DFT results

YLuSi2O7 (space group C2) by HSE06@PBE -> computed Eg 6.6 eV
(11-20)-oriented GaBNP surface (space group No. 160), film thickness 8.0 Å by PBE+D4 (remark: doubtful: it includes the strain energy of another functional's geometry) -> surface formation energy 1.6 J/m2
aluminum oxide (space group No. 148) by GGA-PBE -> computed minimum direct band gap 5.907 eV [lab value: Al2O3 (α, R-3c): band gap = 8.8 eV (300 K)]
(001)-oriented nickel(II) sulfide surface (space group No. 225), film thickness 14.0 Å by GGA-PBEsol -> DOS near EF (about ±0.2 eV) 0.792 states/eV per atom
indium antimonide, (110)-oriented slab, approximately 12 Å thick, with Bi on the outermost Sb sites by GGA-PBEsol -> computed minimum direct band gap 0.473 eV
CdHgSTe (space group No. 160), phosphorus atom occupying a sulfur lattice site, substituted fraction x = 1/7 by r2SCAN+D3(BJ)-ATM -> computed HOMO-LUMO energy gap ΔEHL 0.000 eV
YGaAl₂N₄ (space group No. 111), neutral antisite gallium on the aluminum sublattice, 32-atom simulation cell, with respect to the elemental phases by SevenNet-0 (machine-learned potential) -> ΔEf 1.7 eV
(10-10)-oriented Ca₂PbF₆ surface (space group No. 164), film thickness 13.9 Å by PBE0@PBE -> CBM depth below vacuum 1.3 eV
HfTiGe2Si2 (space group F222) by GGA-PBEsol -> volume per atom 16 Å^3/atom
(110)-oriented Ti₄AgCu surface (space group No. 123), film thickness 4.1 Å by optB88-vdW (remark: doubtful: it includes the strain energy of another functional's geometry) -> surface formation energy 1.9 J/m2
HfWN (space group No. 157), neutral hafnium interstitial, 27-atom simulation cell, with respect to the elemental phases by DFT-LDA (remark: doubtful) -> ΔEf 7.5 eV
TaMo₃S₈ (space group No. 25), neutral oxygen interstitial, 24-atom simulation cell by optB86b-vdW -> DOS near EF (about ±0.4 eV) 0.219 states/eV per atom
CrNbC2 (space group P-6m2), (11-20) surface, 5.8 Å film by r2SCAN meta-GGA (remark: doubtful) -> surface formation energy 2.8 J/m2
(010)-oriented FeNiB₂ surface (space group No. 38), film thickness 5.6 Å by CHGNet 0.3.0 (machine-learned potential) -> surface formation energy 1.6 J/m2
Ga₂Al₂N₃As (space group No. 6) by GGA-PBE -> DOS near EF (about ±0.4 eV) 0.061 states/eV per atom
(010)-oriented Cd₄SSeTe₂ surface (space group No. 8), film thickness 6.6 Å by GGA-PBE -> E_vac − E_VBM 5.4 eV
yttrium hafnate (space group No. 12), neutral oxygen vacancy (2-fold site), 33-atom simulation cell, with respect to the elemental phases by r2SCAN meta-GGA (remark: doubtful: it includes the strain energy of another functional's geometry) -> ΔEf 6.6 eV
CsCrAs2Te7 (space group C2) by PW91 (remark: doubtful: the gap is so narrow that the bands may be inverted) -> electron effective mass 0.26 m_0
IrRhAl₄ (space group No. 139), lithium atom occupying a rhodium lattice site, substituted fraction x = 1/4 by GGA-PBE -> substitution energy E_sub 2.3 eV
ZrGeSi₂N₄O₂ (space group No. 1) by GGA-PBE (remark: doubtful: it includes the strain energy of another functional's geometry) -> formation energy referenced to the Cm phases of GeSiN₂O and ZrSiN₂O 23.41 meV atom⁻¹
Ge3N4 (space group I-43d), Bi substituting for Ge, 16.7% Bi by DFT-LDA (remark: doubtful) -> net spin magnetisation per cell 0.330 μB, largest atomic spin magnetic moment 0.063 μB
BP, (110) film, about 10 Å thick, with Sb for the outermost P by GGA-PBE -> DOS near EF (about ±0.2 eV) 0.170 states/eV per atom
(11-20)-oriented ZrSiC₂ surface (space group No. 186), film thickness 8.2 Å by GGA-PBE (remark: doubtful: it includes the strain energy of another functional's geometry) -> surface formation energy 1.0 J/m2
In₄AlP₃As₂ (space group No. 160) by PET-OMat-S (machine-learned potential) -> bulk modulus B 57 GPa
(100)-oriented TaAsP surface (space group No. 12), film thickness 8.0 Å by r2SCAN meta-GGA -> WF 5.0 eV
Cd₃SSeTe (space group No. 44), neutral antisite tellurium on the sulfur sublattice, 30-atom simulation cell, with respect to the elemental phases by GGA-PBE -> ΔEf 0.4 eV
Al₂NP (space group No. 156), magnesium atom occupying an aluminum lattice site (4-fold site), ε_biaxial = +1%, strain plane (0001) in the ordered-cell basis, doping level 1/18 by HSE06 hybrid DFT -> computed HOMO-LUMO energy gap ΔEHL 0.000 eV
LaSc2GaO6 (space group R3) by r2SCAN meta-GGA -> computed Eg 4.9 eV
(100)-oriented bronze-phase titanium dioxide surface, film thickness 5.9 Å by LAK (remark: doubtful: it includes the strain energy of another functional's geometry) -> surface formation energy 0.6 J/m2 [lab value: TiO2 (rutile, P42/mnm): mean surface energy = 2.2 J/m² (surface enthalpy)]
indium monoselenide (space group No. 160), ultrathin sheet, 2 layers thick by HSE06@PBE -> computed minimum direct band gap 1.739 eV [lab value: bulk InSe (rhombohedral, R3m): smallest direct gap = 1.35 eV]
SnGe₂SiO₈ (space group No. 44), boron atom occupying a germanium lattice site (site 2 of 2), dopant: B, 25% by GGA-PBEsol (remark: doubtful: the moment doesn't fit the electron count, so bands are partly filled on this k-mesh) -> net spin magnetisation per cell 0.832 μB, largest atomic spin magnetic moment 0.173 μB
3R-niobium disulfide, ultrathin sheet, 5 layers thick by RPBE -> WF 6.0 eV